Relaxed structures from a DFT study of S on O's site next to interstitial H in HfO2 (P21/c)

They can include metastable forms and reference structures, such as a clean host or a free molecule. Learned potentials proposed many of the starting structures, and made any amorphous part.

A periodic cell (HHf48O95S, charge +3), relaxed in HSE06:
145
Lattice="-4.2463 10.3485 -5.2284 4.2463 10.3485 5.2284 11.134 -5.1742 -5.2284" pbc="T T T"
Hf 7.641 7.486 -8.922
O 6.163 6.376 -7.963
O 6.679 3.895 -7.744
O 6.598 9.005 -7.707
O 8.543 1.701 -7.053
O 3.37 6.854 -7.069
O 8.498 6.9 -7.072
Hf 5.108 2.791 -6.756
Hf 5.035 7.947 -6.74
Hf 0.012 7.974 -6.748
Hf 7.357 0.212 -6.318
Hf 2.203 5.369 -6.307
Hf 7.31 5.381 -6.33
Hf 7.251 10.45 -6.277
Hf 2.196 10.562 -6.316
O 9.111 -0.852 -6.016
O 3.914 4.267 -6.002
O 9.031 4.31 -6.037
O 9.025 9.407 -6.035
O -1.185 9.487 -6.029
O 3.911 9.463 -6.011
O 10.906 11.704 -5.373
O 10.879 -3.84 -5.33
O 5.795 1.331 -5.34
O 0.643 6.496 -5.337
O 5.749 6.514 -5.344
O 10.883 6.525 -5.339
O 0.614 11.686 -5.325
O 5.741 11.652 -5.321
O 6.248 3.851 -5.123
O 1.123 9.005 -5.107
O 6.234 9.029 -5.104
O 8.059 6.086 -4.454
O 8.116 11.281 -4.543
O 8.124 0.905 -4.436
O 2.956 6.059 -4.421
O -2.171 11.234 -4.42
O 2.942 11.189 -4.419
Hf 9.801 10.145 -4.161
Hf 9.768 15.258 -4.153
Hf 9.792 -0.213 -4.114
Hf 4.675 4.974 -4.147
Hf 9.725 5.018 -4.147
Hf -0.442 10.102 -4.142
Hf 4.654 10.126 -4.113
H -1.148 12.741 -4.086
Hf 6.906 2.386 -3.709
Hf 11.874 2.599 -3.72
Hf 1.769 7.539 -3.691
Hf 6.89 7.573 -3.691
Hf 12.022 7.553 -3.699
Hf 1.824 12.674 -3.686
Hf 6.893 12.706 -3.704
Hf 12.022 12.717 -3.7
O -1.445 13.534 -3.608
O 8.596 -1.709 -3.428
O 3.456 3.525 -3.352
O 8.628 3.472 -3.407
O -1.639 8.631 -3.414
O 3.481 8.615 -3.389
O 8.602 8.689 -3.402
O 3.507 13.794 -3.419
O 8.595 13.809 -3.397
O 5.311 1.294 -2.718
O 10.445 1.293 -2.676
O 0.194 6.413 -2.738
O 5.336 6.446 -2.726
O 10.451 6.431 -2.726
O 0.208 11.588 -2.715
O 5.325 11.599 -2.718
O 10.465 11.593 -2.739
O 5.312 16.78 -2.731
O 5.822 -1.24 -2.505
O 0.668 3.915 -2.51
O 5.814 3.938 -2.521
O 10.927 3.921 -2.492
O 0.676 9.078 -2.496
O 5.798 9.093 -2.497
O 10.95 9.09 -2.506
O 0.696 14.262 -2.506
O 5.811 14.26 -2.498
O 12.943 1.529 -1.981
O 7.665 12.012 -1.85
O 7.624 1.715 -1.804
O 2.516 1.767 -1.785
O 7.672 6.896 -1.839
O 12.773 6.87 -1.816
O 2.527 12.057 -1.806
O 2.537 17.263 -1.802
O 2.488 6.876 -1.725
Hf -0.918 2.782 -1.54
Hf 4.247 2.828 -1.544
Hf 9.329 2.779 -1.498
Hf -0.912 7.99 -1.546
Hf 4.227 7.97 -1.525
Hf 9.376 8.003 -1.529
Hf -0.882 13.102 -1.482
Hf 4.254 13.141 -1.524
Hf 1.284 5.325 -1.188
Hf 1.368 0.244 -1.081
Hf 6.524 5.404 -1.139
Hf 11.573 5.398 -1.07
Hf 1.343 10.566 -1.095
Hf 6.468 10.555 -1.083
Hf 1.368 15.751 -1.079
O 13.268 4.198 -0.822
O 8.203 4.322 -0.812
O 3.047 9.479 -0.806
O 8.171 9.458 -0.771
O 3.058 14.646 -0.81
O 3.052 4.418 -0.659
O -0.077 6.544 -0.098
O 4.917 6.484 -0.119
O 10.015 6.512 -0.113
O 4.888 11.661 -0.106
O 5.47 3.789 0.072
O 10.489 3.828 0.113
O 5.359 9.005 0.111
O 10.509 9.028 0.104
O 0.179 9.093 0.092
O 0.231 14.203 0.103
O 5.362 14.175 0.117
O 0.253 19.385 0.095
O 0.296 3.872 0.153
O 7.192 6.032 0.798
O 12.336 6.042 0.774
O 2.058 11.205 0.805
O 7.224 11.25 0.798
O 2.072 16.391 0.797
Hf 4.134 4.962 1.068
Hf 8.927 4.956 1.097
Hf 3.79 10.146 1.065
Hf 8.943 10.153 1.083
Hf 3.781 15.303 1.064
Hf 11.131 7.542 1.512
Hf 6.096 7.586 1.518
Hf 6.029 12.715 1.522
O 2.602 8.567 1.764
O 7.767 8.66 1.827
O 2.609 13.799 1.815
S 1.885 5.605 1.984
O 4.536 6.458 2.482
O 4.459 11.612 2.504
O 4.934 9.122 2.716
Hf 3.476 8.032 3.691

A periodic cell (HHf48O95S, charge +1), relaxed in HSE06:
145
Lattice="-4.2463 10.3485 -5.2284 4.2463 10.3485 5.2284 11.134 -5.1742 -5.2284" pbc="T T T"
Hf 7.661 7.505 -8.947
O 6.185 6.416 -7.964
O 6.681 3.92 -7.741
O 6.661 9.065 -7.745
O 8.502 6.933 -7.056
O 8.508 1.731 -7.038
O 3.382 6.903 -7.034
Hf 5.111 2.799 -6.764
Hf 5.092 7.995 -6.751
Hf 0.009 7.97 -6.746
Hf 7.365 10.594 -6.365
Hf 7.343 0.218 -6.318
Hf 2.219 5.387 -6.313
Hf 7.327 5.393 -6.328
Hf 2.203 10.563 -6.313
O 9.097 9.502 -6.124
O 9.069 -0.84 -6.048
O 3.942 4.312 -6.044
O 9.05 4.327 -6.043
O -1.189 9.469 -6.025
O 3.92 9.481 -6.024
O 5.756 6.517 -5.351
O 10.884 11.676 -5.355
O 10.89 -3.876 -5.328
O 5.769 1.342 -5.345
O 10.921 1.37 -5.347
O 0.648 6.5 -5.331
O 10.885 6.524 -5.337
O 0.614 11.671 -5.324
O 5.751 11.673 -5.327
O 6.255 3.851 -5.131
O 1.126 9 -5.1
O 6.249 9.03 -5.136
O 8.087 0.88 -4.424
O 2.951 6.035 -4.405
O 8.054 6.065 -4.443
O -2.182 11.198 -4.409
O 2.956 11.19 -4.419
O 8.054 11.16 -4.419
Hf 9.815 -0.189 -4.155
Hf 4.683 4.967 -4.151
Hf 9.797 10.142 -4.158
Hf 9.78 15.289 -4.153
Hf 9.744 5.004 -4.137
Hf -0.447 10.082 -4.136
Hf 4.693 10.128 -4.142
H -1.078 12.664 -4.059
Hf 6.906 2.382 -3.711
Hf 1.774 7.532 -3.678
Hf 6.889 7.577 -3.716
Hf 12.024 7.559 -3.694
Hf 1.828 12.672 -3.687
Hf 6.9 12.702 -3.715
Hf 12.015 12.718 -3.703
Hf 11.895 2.564 -3.607
O -1.402 13.476 -3.641
O 8.618 -1.699 -3.428
O 3.502 3.45 -3.43
O 8.614 3.469 -3.414
O -1.634 8.61 -3.42
O 3.493 8.62 -3.398
O 8.635 8.623 -3.449
O 3.512 13.793 -3.416
O 8.626 13.773 -3.447
O 5.327 1.262 -2.732
O 10.371 1.298 -2.699
O 0.201 6.414 -2.724
O 5.332 6.444 -2.732
O 10.444 6.453 -2.729
O 0.215 11.573 -2.711
O 5.324 11.6 -2.72
O 10.448 11.602 -2.739
O 5.326 16.783 -2.721
O 5.814 -1.245 -2.497
O 0.692 3.911 -2.507
O 5.818 3.937 -2.529
O 10.873 3.979 -2.471
O 0.68 9.071 -2.483
O 5.811 9.095 -2.508
O 10.934 9.107 -2.512
O 0.698 14.256 -2.509
O 5.813 14.268 -2.494
O 2.515 1.726 -1.797
O 7.605 1.741 -1.788
O 7.653 6.906 -1.83
O 12.733 6.927 -1.792
O 2.524 12.057 -1.795
O 7.637 12.066 -1.814
O 2.54 17.248 -1.798
O 2.499 6.882 -1.736
O 12.611 1.966 -1.593
Hf 4.253 2.801 -1.561
Hf -0.911 2.788 -1.54
Hf 9.333 2.79 -1.491
Hf -0.906 7.974 -1.52
Hf 4.232 7.974 -1.529
Hf 9.37 7.992 -1.538
Hf -0.871 13.111 -1.488
Hf 4.252 13.15 -1.518
Hf 1.339 0.203 -1.087
Hf 1.335 5.328 -1.113
Hf 6.509 5.4 -1.128
Hf 11.573 5.419 -1.058
Hf 1.34 10.552 -1.074
Hf 6.463 10.565 -1.088
Hf 1.351 15.751 -1.077
O 8.201 4.336 -0.806
O 3.138 4.355 -0.812
O 13.341 4.395 -0.836
O 3.052 9.476 -0.795
O 8.18 9.48 -0.808
O 3.06 14.653 -0.807
O 4.911 6.484 -0.112
O 10.005 6.527 -0.103
O 4.885 11.669 -0.102
O 0.18 3.755 0.056
O 5.482 3.776 0.071
O 10.488 3.847 0.129
O 5.362 9.003 0.107
O 10.498 9.031 0.108
O 0.2 9.076 0.13
O 0.243 14.188 0.103
O 5.369 14.182 0.115
O 0.231 19.348 0.102
O 7.186 6.036 0.809
O 12.312 6.042 0.825
O 2.059 11.206 0.823
O 7.201 11.214 0.804
O 2.068 16.389 0.804
Hf 4.091 4.953 1.061
Hf 8.926 4.967 1.102
Hf 3.794 10.132 1.09
Hf 8.931 10.145 1.078
Hf 3.797 15.309 1.081
S 1.82 5.582 1.394
Hf 6.058 7.58 1.544
Hf 11.146 7.565 1.533
Hf 6.024 12.714 1.528
O 2.597 8.598 1.796
O 7.76 8.645 1.82
O 2.619 13.803 1.805
O 4.511 6.436 2.504
O 4.444 11.605 2.51
O 4.917 9.102 2.718
Hf 3.323 7.985 3.716

A periodic cell (HHf48O95S, charge -1), relaxed in HSE06:
145
Lattice="-4.2463 10.3485 -5.2284 4.2463 10.3485 5.2284 11.134 -5.1742 -5.2284" pbc="T T T"
Hf 7.705 7.701 -8.936
O 6.113 6.478 -7.932
O 6.626 3.884 -7.724
O 6.634 9.167 -7.738
O 8.506 1.749 -7.022
O 3.366 6.914 -7.021
Hf 5.101 2.807 -6.768
O 8.357 7.169 -6.784
Hf 5.116 7.966 -6.75
Hf -0.026 7.99 -6.737
Hf 7.383 5.422 -6.39
Hf 7.316 0.224 -6.335
Hf 2.208 5.39 -6.319
Hf 2.242 10.57 -6.335
Hf 7.342 10.589 -6.315
O 9.102 4.315 -6.081
O 9.115 9.592 -6.064
O 9.019 -0.855 -6.046
O 3.918 4.291 -6.029
O -1.16 9.518 -5.956
O 3.944 9.498 -6.034
O 5.749 1.335 -5.359
O 10.721 -3.868 -5.345
O 10.9 1.345 -5.337
O 0.633 6.484 -5.329
O 5.759 6.501 -5.337
O 10.896 6.501 -5.337
O 0.638 11.641 -5.324
O 5.764 11.689 -5.345
O 10.913 11.665 -5.345
O 6.252 3.848 -5.128
O 1.219 8.951 -5.137
O 6.25 9.02 -5.119
O 8.049 0.894 -4.442
O 2.972 6.028 -4.434
O 8.06 5.983 -4.415
O 2.947 11.212 -4.419
O 8.072 11.222 -4.423
Hf 4.702 4.955 -4.154
Hf 9.801 4.957 -4.154
Hf 9.806 10.154 -4.151
Hf 9.747 -0.171 -4.142
Hf -0.233 10.03 -4.092
Hf 4.677 10.125 -4.142
Hf 9.809 15.322 -4.135
Hf 6.894 2.396 -3.717
Hf 12.036 2.381 -3.702
Hf 1.81 7.484 -3.685
Hf 6.914 7.526 -3.732
Hf 12.018 7.544 -3.696
S -2.512 10.675 -3.653
Hf 1.78 12.726 -3.685
Hf 6.895 12.729 -3.709
Hf 12.076 12.723 -3.72
O -1.376 8.326 -3.512
O 8.629 8.619 -3.454
O 8.593 -1.697 -3.417
O 3.493 3.477 -3.408
O 8.627 3.453 -3.429
O 3.507 8.616 -3.414
O -1.63 13.796 -3.399
O 3.494 13.814 -3.413
O 8.585 13.816 -3.422
O 5.364 1.26 -2.744
O 10.444 1.294 -2.736
O 0.257 6.358 -2.694
O 5.335 6.422 -2.728
O 10.441 6.428 -2.736
O 0.247 11.581 -2.704
O 5.316 11.602 -2.731
O 10.474 11.605 -2.747
O 5.308 16.787 -2.721
O 5.792 -1.245 -2.501
O 0.703 3.876 -2.486
O 5.808 3.912 -2.499
O 10.932 3.932 -2.507
O 0.769 9.067 -2.478
O 5.814 9.083 -2.509
O 10.923 9.093 -2.508
O 0.68 14.267 -2.504
O 5.803 14.274 -2.504
O 2.678 1.534 -1.989
O 7.651 1.726 -1.815
O 12.75 1.746 -1.81
O 2.548 6.861 -1.799
O 7.64 6.885 -1.826
O 12.737 6.903 -1.808
O 7.638 12.045 -1.848
O 2.536 12.067 -1.798
O 2.504 17.253 -1.781
Hf -0.909 2.8 -1.515
Hf 4.231 2.777 -1.547
Hf 9.365 2.814 -1.534
Hf -0.875 7.94 -1.532
Hf 4.248 7.975 -1.522
Hf 9.356 7.97 -1.542
Hf -0.939 13.159 -1.5
Hf 4.246 13.151 -1.523
Hf 1.339 5.361 -1.077
Hf 6.456 5.393 -1.087
Hf 11.584 5.39 -1.077
Hf 1.359 10.569 -1.057
Hf 6.465 10.56 -1.108
Hf 1.327 15.721 -1.084
Hf 1.354 0.308 -0.999
O 3.057 4.27 -0.796
O 8.169 4.31 -0.803
O 13.273 4.295 -0.801
O 3.078 9.478 -0.787
O 8.172 9.455 -0.81
O 3.059 14.646 -0.805
H 1.72 2.123 -0.125
O 4.886 6.5 -0.108
O 9.994 6.516 -0.115
O 4.893 11.672 -0.105
O 5.372 3.826 0.115
O 0.145 3.922 0.098
O 10.471 3.85 0.107
O 0.261 9.022 0.114
O 5.379 9.014 0.123
O 10.481 9.025 0.111
O 0.229 14.172 0.109
O 5.37 14.182 0.11
O 0.181 19.294 0.072
O 7.235 11.247 0.718
O 2.075 6.028 0.815
O 12.286 6.029 0.826
O 7.195 6.063 0.808
O 2.087 11.223 0.82
O 2.037 16.309 0.83
Hf 3.804 4.949 1.09
Hf 8.914 4.971 1.085
Hf 3.819 10.14 1.113
Hf 8.916 10.141 1.079
Hf 3.798 15.284 1.094
Hf 6.014 7.562 1.548
Hf 11.137 7.552 1.532
Hf 6.04 12.698 1.52
O 2.627 8.637 1.807
O 7.724 8.658 1.842
O 2.618 13.786 1.812
O 4.45 6.434 2.5
O 4.469 11.63 2.533
O 4.934 9.134 2.745
Hf 3.36 7.99 3.706

A periodic cell (HHf48O95S, charge +3), relaxed in DD-r2SCAN (22% exact exchange):
145
Lattice="-4.2408 10.328 -5.2028 4.2408 10.328 5.2028 11.0645 -5.164 -5.2028" pbc="T T T"
Hf 7.58 7.473 -8.876
O 6.105 6.365 -7.917
O 6.631 3.892 -7.71
O 6.547 8.991 -7.669
O 8.466 1.719 -6.999
O 3.319 6.862 -7.015
O 8.428 6.903 -7.022
Hf 5.066 2.783 -6.721
Hf 4.994 7.929 -6.705
Hf -0.005 7.956 -6.712
Hf 7.302 0.209 -6.287
Hf 2.173 5.356 -6.275
Hf 7.256 5.368 -6.298
Hf 2.166 10.539 -6.284
Hf 7.197 10.429 -6.245
O 9.064 -0.83 -6.003
O 3.891 4.279 -5.988
O 8.984 4.322 -6.024
O 8.973 9.4 -6.011
O -1.181 9.49 -6.017
O 3.889 9.467 -5.998
O 10.803 -3.831 -5.298
O 5.745 1.331 -5.308
O 10.974 1.365 -5.293
O 0.619 6.487 -5.303
O 5.701 6.504 -5.312
O 10.809 6.514 -5.305
O 5.693 11.632 -5.289
O 0.587 11.668 -5.291
O 10.83 11.682 -5.342
O 6.21 3.842 -5.101
O 1.109 8.987 -5.085
O 6.192 9.008 -5.079
O 8.056 11.249 -4.508
O 8.056 0.881 -4.393
O 2.914 6.027 -4.379
O 7.994 6.054 -4.41
O 2.897 11.143 -4.375
O -2.187 11.192 -4.381
Hf 9.735 -0.208 -4.092
Hf 4.642 4.968 -4.125
Hf 9.669 5.011 -4.124
Hf -0.45 10.085 -4.119
Hf 4.619 10.109 -4.09
Hf 9.745 10.128 -4.138
H -1.135 12.719 -4.078
Hf 9.711 15.232 -4.131
Hf 6.861 2.385 -3.69
Hf 11.807 2.595 -3.706
Hf 1.748 7.528 -3.672
Hf 11.953 7.541 -3.68
Hf 6.845 7.562 -3.671
Hf 1.805 12.653 -3.668
Hf 6.847 12.686 -3.683
Hf 11.951 12.695 -3.682
O -1.442 13.502 -3.602
O 8.559 -1.726 -3.428
O 8.592 3.444 -3.407
O 3.443 3.499 -3.352
O -1.626 8.593 -3.415
O 3.469 8.578 -3.389
O 8.562 8.656 -3.396
O 3.498 13.743 -3.422
O 8.557 13.767 -3.393
O 5.272 1.289 -2.698
O 10.383 1.291 -2.658
O 0.179 6.4 -2.717
O 5.297 6.432 -2.708
O 10.385 6.418 -2.706
O 0.193 11.563 -2.697
O 5.285 11.575 -2.698
O 10.399 11.57 -2.719
O 5.272 16.744 -2.71
O 5.794 -1.234 -2.496
O 0.663 3.91 -2.501
O 5.785 3.933 -2.512
O 10.873 3.917 -2.483
O 0.672 9.063 -2.487
O 5.768 9.078 -2.486
O 10.897 9.075 -2.498
O 0.692 14.234 -2.497
O 5.782 14.234 -2.488
O 12.872 1.527 -1.973
O 7.567 1.736 -1.773
O 2.483 1.785 -1.756
O 7.613 6.906 -1.806
O 12.693 6.875 -1.789
O 7.609 12.008 -1.821
O 2.493 12.058 -1.777
O 2.505 17.252 -1.771
O 2.458 6.881 -1.697
Hf -0.915 2.775 -1.529
Hf 4.223 2.82 -1.535
Hf 9.281 2.772 -1.487
Hf -0.91 7.971 -1.536
Hf 4.203 7.952 -1.515
Hf 9.328 7.986 -1.518
Hf -0.88 13.075 -1.473
Hf 4.23 13.113 -1.514
Hf 1.274 5.314 -1.18
Hf 1.357 0.241 -1.075
Hf 6.489 5.391 -1.134
Hf 11.511 5.385 -1.064
Hf 1.332 10.544 -1.09
Hf 6.431 10.531 -1.075
Hf 1.358 15.718 -1.073
O 13.209 4.2 -0.83
O 8.18 4.339 -0.827
O 3.045 9.482 -0.82
O 8.144 9.461 -0.782
O 3.058 14.64 -0.824
O 3.045 4.419 -0.667
O 4.891 6.477 -0.115
O 9.959 6.501 -0.105
O 4.858 11.642 -0.099
O 5.451 3.781 0.066
O 10.444 3.819 0.11
O 0.303 3.862 0.149
O 5.339 8.987 0.109
O 10.465 9.009 0.1
O 0.186 9.072 0.085
O 5.342 14.146 0.114
O 0.239 14.173 0.098
O 0.258 19.344 0.091
O 7.142 5.995 0.817
O 12.265 6.012 0.788
O 2.036 11.164 0.819
O 7.176 11.207 0.817
O 2.049 16.338 0.812
Hf 4.123 4.955 1.063
Hf 8.889 4.95 1.094
Hf 3.776 10.13 1.062
Hf 8.905 10.137 1.081
Hf 3.768 15.277 1.062
Hf 11.08 7.531 1.507
Hf 6.071 7.574 1.511
Hf 6.002 12.694 1.517
O 2.606 8.537 1.74
O 7.754 8.619 1.799
O 2.617 13.752 1.79
S 1.884 5.597 1.969
O 4.52 6.443 2.475
O 4.439 11.586 2.498
O 4.925 9.104 2.699
Hf 3.473 8.011 3.671

A periodic cell (HHf48O95S, charge +1), relaxed in DD-r2SCAN (22% exact exchange):
145
Lattice="-4.2408 10.328 -5.2028 4.2408 10.328 5.2028 11.0645 -5.164 -5.2028" pbc="T T T"
Hf 7.601 7.489 -8.903
O 6.128 6.398 -7.921
O 6.633 3.91 -7.708
O 6.607 9.043 -7.709
O 8.432 1.745 -6.984
O 3.331 6.903 -6.982
O 8.432 6.932 -7.007
Hf 5.069 2.785 -6.73
Hf -0.008 7.947 -6.712
Hf 5.049 7.97 -6.718
Hf 7.289 0.21 -6.288
Hf 2.189 5.368 -6.282
Hf 7.273 5.374 -6.298
Hf 2.173 10.534 -6.282
Hf 7.31 10.563 -6.333
O 9.046 9.491 -6.102
O 9.024 -0.822 -6.038
O 3.92 4.318 -6.032
O 9.004 4.335 -6.031
O -1.185 9.466 -6.013
O 3.898 9.478 -6.013
O 10.815 -3.869 -5.297
O 5.72 1.336 -5.313
O 10.848 1.364 -5.314
O 0.624 6.485 -5.299
O 5.708 6.502 -5.321
O 10.811 6.508 -5.304
O 0.588 11.647 -5.291
O 5.702 11.647 -5.296
O 10.811 11.649 -5.323
O 6.216 3.837 -5.111
O 1.113 8.977 -5.08
O 6.211 9.007 -5.115
O 8.021 0.852 -4.384
O 2.912 6 -4.367
O 7.987 6.026 -4.402
O 2.914 11.142 -4.379
O 7.99 11.115 -4.38
O -2.198 11.151 -4.369
Hf 9.756 -0.192 -4.133
Hf 4.65 4.957 -4.13
Hf 9.688 4.992 -4.115
Hf -0.455 10.06 -4.114
Hf 4.66 10.107 -4.121
Hf 9.739 10.12 -4.136
H -1.062 12.635 -4.054
Hf 9.722 15.257 -4.132
Hf 6.861 2.376 -3.693
Hf 1.755 7.515 -3.661
Hf 11.955 7.543 -3.676
Hf 6.845 7.561 -3.699
Hf 1.808 12.645 -3.669
Hf 6.856 12.676 -3.699
Hf 11.945 12.691 -3.685
Hf 11.828 2.553 -3.593
O -1.397 13.437 -3.639
O 8.58 -1.723 -3.431
O 3.489 3.42 -3.43
O 8.578 3.437 -3.416
O -1.62 8.567 -3.421
O 3.48 8.58 -3.398
O 8.598 8.581 -3.448
O 3.501 13.739 -3.418
O 8.59 13.721 -3.449
O 5.288 1.253 -2.712
O 10.309 1.288 -2.682
O 0.187 6.395 -2.703
O 5.293 6.424 -2.715
O 10.381 6.433 -2.71
O 0.2 11.543 -2.692
O 5.285 11.57 -2.702
O 10.384 11.572 -2.719
O 5.286 16.742 -2.702
O 5.785 -1.245 -2.49
O 0.688 3.901 -2.5
O 5.789 3.926 -2.521
O 10.818 3.969 -2.464
O 0.676 9.051 -2.475
O 5.781 9.075 -2.499
O 10.88 9.086 -2.504
O 0.693 14.223 -2.501
O 5.785 14.236 -2.488
O 2.484 1.738 -1.769
O 7.549 1.754 -1.76
O 7.596 6.91 -1.801
O 12.651 6.93 -1.763
O 2.493 12.049 -1.769
O 7.581 12.058 -1.787
O 2.509 17.231 -1.77
O 2.471 6.88 -1.713
O 12.533 1.971 -1.566
Hf 4.23 2.789 -1.553
Hf -0.909 2.775 -1.531
Hf 9.284 2.777 -1.482
Hf -0.903 7.95 -1.511
Hf 4.21 7.951 -1.521
Hf 9.322 7.969 -1.529
Hf -0.868 13.079 -1.48
Hf 4.23 13.115 -1.51
Hf 1.328 0.195 -1.082
Hf 1.325 5.311 -1.107
Hf 6.474 5.382 -1.124
Hf 11.514 5.399 -1.054
Hf 1.329 10.524 -1.069
Hf 6.428 10.536 -1.082
Hf 1.341 15.712 -1.071
O 8.175 4.345 -0.821
O 3.131 4.357 -0.821
O 13.289 4.4 -0.85
O 3.049 9.471 -0.807
O 8.153 9.478 -0.822
O 3.059 14.639 -0.821
O 4.884 6.472 -0.109
O 9.95 6.511 -0.097
O 4.855 11.644 -0.096
O 0.187 3.742 0.053
O 5.46 3.763 0.066
O 10.444 3.833 0.123
O 0.206 9.05 0.124
O 5.343 8.98 0.103
O 10.453 9.006 0.102
O 5.351 14.148 0.11
O 0.249 14.153 0.098
O 0.237 19.303 0.097
O 7.137 5.995 0.826
O 12.24 6.003 0.839
O 2.038 11.159 0.838
O 7.155 11.167 0.819
O 2.047 16.331 0.819
Hf 4.077 4.942 1.056
Hf 8.888 4.955 1.097
Hf 3.78 10.109 1.087
Hf 8.893 10.124 1.074
Hf 3.783 15.276 1.077
S 1.814 5.561 1.402
Hf 11.095 7.547 1.525
Hf 6.032 7.564 1.536
Hf 5.999 12.687 1.52
O 2.6 8.557 1.774
O 7.744 8.6 1.792
O 2.627 13.749 1.778
O 4.493 6.418 2.498
O 4.425 11.575 2.503
O 4.907 9.08 2.7
Hf 3.317 7.959 3.698

A periodic cell (HHf48O95S, charge -1), relaxed in DD-r2SCAN (22% exact exchange):
145
Lattice="-4.2408 10.328 -5.2028 4.2408 10.328 5.2028 11.0645 -5.164 -5.2028" pbc="T T T"
Hf 7.64 7.686 -8.892
O 6.056 6.46 -7.886
O 6.574 3.875 -7.687
O 6.584 9.15 -7.701
O 8.432 1.765 -6.97
O 3.317 6.919 -6.968
Hf 5.057 2.797 -6.733
O 8.284 7.165 -6.725
Hf 5.072 7.948 -6.714
Hf -0.045 7.97 -6.7
Hf 7.326 5.405 -6.353
Hf 7.261 0.221 -6.303
Hf 2.178 5.376 -6.287
Hf 2.211 10.545 -6.305
Hf 7.287 10.562 -6.282
O 9.05 4.318 -6.055
O 8.972 -0.832 -6.034
O 3.895 4.302 -6.015
O 3.921 9.498 -6.02
O 9.066 9.59 -6.048
O -1.164 9.508 -5.933
O 10.652 -3.855 -5.309
O 5.7 1.336 -5.327
O 10.825 1.344 -5.302
O 0.609 6.473 -5.295
O 5.71 6.49 -5.304
O 10.822 6.487 -5.302
O 0.613 11.62 -5.293
O 10.84 11.645 -5.31
O 5.714 11.667 -5.311
O 6.213 3.84 -5.106
O 1.204 8.931 -5.115
O 6.209 9.001 -5.097
O 7.982 0.872 -4.4
O 2.931 5.997 -4.395
O 7.994 5.951 -4.372
O 2.904 11.169 -4.377
O 8.005 11.177 -4.381
Hf 9.69 -0.167 -4.118
Hf 4.669 4.949 -4.131
Hf 9.743 4.948 -4.129
Hf -0.24 10.013 -4.071
Hf 4.642 10.107 -4.12
Hf 9.747 10.136 -4.128
Hf 9.747 15.293 -4.111
Hf 6.849 2.395 -3.698
Hf 11.966 2.379 -3.68
Hf 1.788 7.471 -3.666
Hf 6.87 7.514 -3.714
Hf 11.947 7.532 -3.676
Hf 1.759 12.704 -3.664
Hf 6.847 12.705 -3.69
Hf 12.007 12.703 -3.699
S -2.507 10.656 -3.625
O -1.371 8.3 -3.505
O 8.592 8.581 -3.453
O 8.555 -1.713 -3.416
O 8.59 3.425 -3.424
O 3.478 3.454 -3.406
O 3.492 8.579 -3.412
O -1.624 13.754 -3.386
O 3.481 13.767 -3.411
O 8.546 13.767 -3.424
O 5.327 1.255 -2.726
O 10.38 1.288 -2.714
O 0.241 6.343 -2.673
O 5.295 6.407 -2.707
O 10.377 6.412 -2.714
O 0.234 11.558 -2.683
O 5.274 11.576 -2.711
O 10.408 11.581 -2.727
O 5.268 16.751 -2.7
O 5.762 -1.242 -2.491
O 0.699 3.868 -2.475
O 5.777 3.906 -2.488
O 10.878 3.925 -2.497
O 0.764 9.051 -2.468
O 5.784 9.065 -2.501
O 10.868 9.077 -2.499
O 0.675 14.24 -2.493
O 5.774 14.247 -2.495
O 2.658 1.532 -1.98
O 7.595 1.742 -1.786
O 12.669 1.762 -1.779
O 2.518 6.863 -1.772
O 7.584 6.89 -1.799
O 12.655 6.911 -1.778
O 7.579 12.041 -1.822
O 2.506 12.063 -1.768
O 2.473 17.235 -1.753
Hf -0.909 2.793 -1.505
Hf 4.208 2.767 -1.538
Hf 9.316 2.805 -1.523
Hf -0.873 7.922 -1.521
Hf 4.225 7.954 -1.512
Hf 9.308 7.95 -1.532
Hf -0.941 13.127 -1.488
Hf 4.222 13.122 -1.513
Hf 1.327 5.346 -1.068
Hf 6.419 5.379 -1.08
Hf 11.523 5.376 -1.07
Hf 6.428 10.535 -1.103
Hf 1.316 15.686 -1.076
Hf 1.344 0.305 -0.995
Hf 1.349 10.545 -1.049
O 3.047 4.271 -0.801
O 8.14 4.32 -0.813
O 13.22 4.307 -0.813
O 3.074 9.477 -0.798
O 8.145 9.455 -0.824
O 3.055 14.638 -0.815
H 1.715 2.121 -0.121
O 4.855 6.488 -0.1
O 9.939 6.505 -0.106
O 4.862 11.65 -0.098
O 5.351 3.816 0.113
O 10.427 3.841 0.104
O 0.147 3.913 0.097
O 0.266 9.001 0.111
O 5.36 8.993 0.12
O 10.437 9.006 0.107
O 0.233 14.141 0.106
O 5.35 14.153 0.106
O 0.187 19.258 0.071
O 7.191 11.208 0.724
O 2.054 5.997 0.831
O 7.15 6.033 0.822
O 12.215 5.998 0.841
O 2.066 11.18 0.837
O 2.016 16.259 0.847
Hf 3.788 4.939 1.091
Hf 8.875 4.965 1.083
Hf 3.805 10.122 1.111
Hf 8.877 10.124 1.076
Hf 3.783 15.258 1.092
Hf 5.986 7.549 1.543
Hf 11.086 7.541 1.526
Hf 6.014 12.674 1.511
O 2.635 8.598 1.783
O 7.702 8.626 1.821
O 2.625 13.738 1.787
O 4.429 6.419 2.496
O 4.45 11.605 2.528
O 4.925 9.119 2.731
Hf 3.356 7.97 3.692
